Simulation summary

Calculations on the gas-phase reaction In(OiPr)3 + HF → InF(OiPr)2 + iPrOH with ωB97M-V//PBE0-D3(BJ) (remark: not checked against measurements) yield a molar enthalpy of reaction, Δ_rH_m, at 298 K of -24.7 kJ mol⁻¹, a reaction Gibbs free energy at 298 K and 1 bar of -40 kJ mol⁻¹, a reaction Gibbs free energy at 500 K and 1 bar of -52 kJ mol⁻¹ and a reaction Gibbs free energy at 700 K and 1 bar of -65 kJ mol⁻¹.
With RPBE-D3//r2SCAN+rVV10, we obtain for hexafluoroacetylacetone (enol) adsorbed on amorphous HfO2 with 6.7 OH per nm² (non-dissociative adsorption, θ = 0.84 nm⁻²) (remark: not checked against measurements; one small patch, and a learned potential made the glass; at best metastable, as a reacted form is lower in r2SCAN+rVV10; a bond of the surface opens) an adsorption energy (negative if bound) of -0.44 eV.
With r2SCAN + Landauer transport, we obtain for the bcc W(110) / Pd3Si-terminated Fe2P-type Pd2Si(0001) junction (written bottom/top, 21:4 surface unit cells matched, mismatch strain up to 1.9%, each crystal twisted by 14° from the previous one (close-packed rows)) (remark: this method missed its lab check on sharp joins of pure metals; an idealized interface; may not be converged) an ASR (area-specific resistance) of 3.22 fΩ m², a mean electron reflectance for upward incidence from the lower W of 74.9 %, a mean R for electrons entering the interface from the upper Pd$_2$Si of 57.4 % and an area-normalized Landauer conductance of 0.2052 ×10¹⁵ S/m².
With rev-vdW-DF2, we obtain for the reaction Ti(CH3)I3* → TiI3* + CH3* on Al-terminated Al3Ti(110) a Ti-C bond length in the transition state (breaking bond) of 3.88 Å, a magnitude of the imaginary frequency at the transition state in the rigid-slab approximation of 10 cm^-1, a q$_{ads}$(TS), net Bader charge of -1.52 e and a ZPE correction to the forward barrier of -0.04 eV.